Calculated properties

PbZrO3 (Pbam), Au on Pb's site, on the 4h site with 8 O neighbours at a mean 2.73 Å; r2SCAN; shortest Au–O separation, defect charge +3: 2.02 Å; off-center distance of the Au dopant, charge state +3: 1.19 Å; shortest Au–O separation, defect charge +1: 1.99 Å; off-center distance of the Au dopant, charge state +1: 1.36 Å; shortest Au–O separation, defect charge -1: 2.12 Å; off-center distance of the Au dopant, charge state -1: 0.57 Å
alpha-quartz germanium dioxide (P3_121, no. 152), Au_Ge; HSE06; shortest Au–O separation, defect charge 0: 1.93 Å; off-center distance of the Au dopant, charge state 0: 0.17 Å; shortest Au–O separation, defect charge -1: 1.97 Å; off-center distance of the Au dopant, charge state -1: 0.10 Å; shortest Au–O separation, defect charge -2: 1.98 Å; off-center distance of the Au dopant, charge state -2: 0.95 Å